Simulation summary

[r²SCAN+rVV10] GeV3OS4 in P3, #143: density ρ = 4.11 g/cm³, energy relative to competing phases = 137 meV atom⁻¹, crystal binding energy relative to isolated atoms = 5.00 eV/atom, density of states at the Fermi level = 0.30 per eV per atom
[DFT-r2SCAN] MgInZrN3 in C2/m, #12: density ρ = 6.36 g/cm³, energy relative to competing phases = 103 meV atom⁻¹, crystal binding energy relative to isolated atoms = 5.03 eV/atom
[r²SCAN+rVV10] BiCu2InTe4 in R-3m, #166: density ρ = 6.74 g/cm³, energy relative to competing phases = 79 meV atom⁻¹, crystal binding energy relative to isolated atoms = 3.12 eV/atom, density of states at the Fermi level = 0.08 per eV per atom
[r²SCAN+rVV10] YbYI5 in Cmcm, #63: density ρ = 5.53 g/cm³, energy relative to competing phases = 64 meV atom⁻¹, crystal binding energy relative to isolated atoms = 3.59 eV/atom, density of states at the Fermi level = 0.61 per eV per atom
[DFT-r2SCAN] MnCo2Si2 in R-3m, no spin: density ρ = 7.24 g/cm³, crystal binding energy relative to isolated atoms = 4.52 eV/atom, density of states at the Fermi level = 0.925 per eV per atom
[r²SCAN+rVV10] Sc5Zr2S8 in I4/mmm, #139: density ρ = 3.97 g/cm³, energy relative to competing phases = 81 meV atom⁻¹, crystal binding energy relative to isolated atoms = 5.92 eV/atom, density of states at the Fermi level = 0.51 per eV per atom
[r²SCAN+rVV10] Al2ZrS5 in P-3m1: density ρ = 2.88 g/cm³, energy relative to competing phases = 100 meV atom⁻¹, crystal binding energy relative to isolated atoms = 4.97 eV/atom, density of states at the Fermi level = 0.11 per eV per atom
[DFT-r2SCAN] ZnAuF3 in P21/m, #11: density ρ = 7.65 g/cm³, energy relative to competing phases = 87 meV atom⁻¹, crystal binding energy relative to isolated atoms = 3.29 eV/atom
[r²SCAN+rVV10] CsCuPoTe3 in P212121: density ρ = 6.20 g/cm³, energy relative to competing phases = 42 meV atom⁻¹, crystal binding energy relative to isolated atoms = 2.87 eV/atom
[DFT-r2SCAN] BaPbO3 in Imma, #74: density ρ = 8.26 g/cm³, energy relative to competing phases = -30 meV atom⁻¹, crystal binding energy relative to isolated atoms = 4.59 eV/atom; vs experiment: BaPbO3 (perovskite, Pm-3m): density 8.3 g/cm³
[DFT-r2SCAN] ScSi2O6 in C2/m, #12: density ρ = 2.61 g/cm³, energy relative to competing phases = 153 meV atom⁻¹, crystal binding energy relative to isolated atoms = 6.34 eV/atom
[r²SCAN+U+rVV10] AgMnSbO4F2 in P21/c, #14: density ρ = 6.25 g/cm³, energy relative to competing phases = 10 meV atom⁻¹